First-principles data

[DFT-PBEsol] Na2LaSbTe4 in P2/m, neutral antisite La on the Sb sublattice, 32-atom simulation cell, with respect to the elemental phases: defect formation enthalpy ΔHf = -3.80 eV
[PET-MAD-S 1.6 (machine-learned potential)] Ag2SnSe3 in Cm, neutral Se self-interstitial, 36-atom simulation cell, with respect to the elemental phases: defect formation enthalpy ΔHf = 0.66 eV
[DFT-PBEsol] HfTi2C2N in P3m1, neutral antisite N on the C sublattice (next to 6 Ti), 54-atom simulation cell, with respect to the elemental phases: defect formation enthalpy ΔHf = -1.91 eV
[DFT-r2SCAN] Y8SiAs4S3 in R-3m, neutral Ne interstitial, 32-atom simulation cell, with respect to the elemental phases: defect formation enthalpy ΔHf = 2.72 eV